formula & system & functional & remark & effective coordination number (ECN) in cation layer 3, counting from the face with higher E_vac \\
\hline
a free-standing (010) film of 5 cation layers cut from polar orthorhombic (Pca21) Hf0.5Zr0.5O2 & polar axis c, Hf and Zr in alternate planes, bare & r2SCAN+rVV10 & not checked against measurements; it may have no barrier to the lower form; only metastable & 6.2 \\